Calculated properties

tetragonal Sr2K2NiO2Se2 (I4/mmm)
functional: DFT (PBEsol)
magnetic moment: 0.13 μB/atom

orthorhombic NH4I (Imm2)
functional: DFT (r2SCAN)
density: 2.486 g/cm³
mean distance to the nearest neighbour: 1.283 Å
lattice constant a: 5.280 Å
lattice constant b: 7.261 Å
mean distance from the I site to its 4 nearest neighbours: 2.694 Å
measured: NH4I (cubic, Fm-3m): density = 2.514 g/cm³ (298 K)